Computed values

According to PBEsol, antipolar orthorhombic (Pbca) HfO2 with N on 3.12% of the anion sites and F on 3.12% of the anion sites (Hf₃₂O₆₀N₂F₂ cell at its equilibrium lattice parameters) (remark: not checked against measurements) has a total energy difference with respect to the polar Pca2_1 polymorph of -15.5 meV per formula unit.
At the r2SCAN+rVV10 level, antipolar orthorhombic Hf₀.₅Zr₀.₅O₂ (Pbca) with 12.5% of the cations replaced by Ta and 6.25% of the anions by N (zero pressure, one Hf₁₄Zr₁₄Ta₄O₆₀N₄ SQS) (remark: not checked against measurements) shows a total energy difference with respect to the polar Pca2_1 polymorph of -9.4 meV per formula unit.
At the HSE06 on r2SCAN+rVV10 geometries level, P21/c HfO₂ with 3.12% of the cations replaced by Ba and 6.25% by Nb (zero pressure, one Hf₂₉Nb₂BaO₆₄ SQS) (remark: not checked against measurements) shows a total energy difference with respect to the polar Pca2_1 polymorph of -58.5 meV per formula unit.
According to HSE06 on r2SCAN+rVV10 geometries, antipolar orthorhombic (Pbca) ZrO2 with Y on 6.25% of the cation sites and V on 6.25% of the cation sites (stress-free, one quasi-random Zr28Y2V2O64 cell) (remark: not checked against measurements) has a total energy difference with respect to the polar Pca2_1 polymorph of 28.1 meV per formula unit.